According to r2SCAN, the neutral Cr vacancy (VCr) in Mo3CrN4 (P-6m2, #187) (calculated in a cell of 32 atoms) has a density of states within about 0.4 eV of the Fermi level of 0.411 states/eV per atom.